Computed values

compound & symmetry & system & theory & result & observed \\
\hline
Y3Au3Bi4 & R3m & - & r2SCAN+rVV10 & shear modulus μ 27 GPa; Young's modulus E 70 GPa & - \\
trimagnesium diantimonide (Mg$_{3}$Sb$_{2}$) & P2$_{1}$3 & temperature: 300, bands: hse06, carriers: electrons, doping: 19 & AMSET without the carriers' screening of phonons (r2SCAN's bands fitted to HSE06's, with spin-orbit coupling) & AMSET electron drift mobility at room temperature 51 cm² V⁻¹ s⁻¹; AMSET electron mobility along the second-best axis at room temperature 51 cm² V⁻¹ s⁻¹; relative contribution of polar optical phonons to electron scattering in the pure crystal at room temperature 92 %; Fröhlich scattering rate for electrons in the pristine material at room temperature 54.1 per ps; AMSET-calculated mobility at room temperature for an electron concentration of 10¹⁹ cm⁻³ 35 cm² V⁻¹ s⁻¹; AMSET n-type conductivity at room temperature for n = 10¹⁹ cm⁻³ 56 S/cm & Mg3Sb2 (P-3m1): electron mobility 20 cm²/(V s) (298 K) \\
Be$_{2}$CuBS$_{4}$ & Pmn2$_{1}$ & - & r2SCAN & formation energy -0.83 eV atom⁻¹ & - \\
Te$_{8}$S & C2 & - & HSE06 & computed smallest valence-to-conduction band separation at the same k-point 1.17 eV & - \\
Tl$_{3}$AuZrHfLu$_{2}$ (111) surface & P4mm & - & r2SCAN & surface energy σ 1.05 J/m² & - \\
boron antimonide (BSb) & F-43m & carriers: electrons & a model fitted to full electron-phonon transport (PBEsol, on bands fitted to HSE06's, with spin-orbit coupling) & maximum n-type power factor (direction-averaged, from a model fitted to full matrix elements) 64 μW/(cm K²) & - \\
FeMnBaF$_{7}$ & P2$_{1}$/c & - & r2SCAN+U & formation energy -3.25 eV atom⁻¹ & - \\
AlAuTi & P6$_{3}$/mmc & - & r2SCAN & bulk modulus K 137 GPa & - \\